* HfPd5In4 [P4/mmm]: DFT (r2SCAN) width of the energy range where the principal components of Re ε differ in sign 0.00 eV, average interband ε₂ between 800 and 2500 nm 34